low-density amorphous structure of InGaZnO4 at 5.53 grams per cubic centimetre, O atom (bonded to 1 In, 1 Ga and 2 Zn; 2.97 Å from the defect) at an O vacancy (charge 0; the missing O was bonded to 3 In and 1 Zn; nearest metals In at 1.7 Å, Zn at 2.0 Å, In at 2.5 Å, In at 2.9 Å and In at 2.9 Å); LAK on r²SCAN geometries (remark: such values missed their lab check; a learned potential made the glass); ¹⁷O C_Q: -3.16 MHz